Formula, System, Method, Remark, Change in adsorption energy from the clean surface (positive if weaker) [eV]
adsorbed SiH2I2 on the mixed Ru/Si-terminated (110) surface of CsCl-type RuSi with a precoverage of 5.1 I atoms per nm², simulation cell of 0.97 nm² in the surface plane, optB88-vdW//rev-vdW-DF2, the same calculation in rev-vdW-DF2 missed its lab check on clean surfaces; it may split as it lands; it binds differently on the clean surface, 1.12
CH3CH2OH adsorbed on Mo(110) precovered with 4.5 N(CH3)2 per nm², 1.12 nm² cell, optB88-vdW//rev-vdW-DF2, "the same calculation in rev-vdW-DF2 missed its lab check on clean surfaces; the layer rearranges into a higher form than its reference, and a lower one may exist; it binds differently on the clean surface", 0.50
"SiH3N(CH3)2/RhSi(011) (MnP-type, b < a < c setting, Si-terminated) with 10.1 F/nm² preadsorbed", simulation cell of 1.58 nm² in the surface plane, RPBE//rev-vdW-DF2, the same calculation in rev-vdW-DF2 missed its lab check on clean surfaces; the surface itself rearranges; the layer rearranges into a lower form than its reference; it may split as it lands; an adsorbed state may be short-lived; the layer has a lower arrangement that the search missed; may include a further rebuilding of the surface; it binds differently on the clean surface, 0.63
adsorbed SiH2I on a CoSi(100) surface terminated by cobalt and silicon and already carrying 2.6 acetylacetonate ligands per square nanometer, "1.56 nm² cell, acac: acetylacetonate", r2SCAN+rVV10//rev-vdW-DF2, the same calculation in rev-vdW-DF2 missed its lab check on clean surfaces; the slab's lower magnetic state isn't used; the clean surface's cell may differ in width, 1.60